rhombohedral NaScSe2 [R-3m, #166] | HSE06 hybrid DFT | theoretical smallest direct band-gap energy E_g,dir 3.05 eV | theoretical band gap including spin-orbit coupling 2.01 eV
CdNiFe4O8 [R3m] | r2SCAN+U | shear modulus μ 57 GPa | modulus of elasticity 153 GPa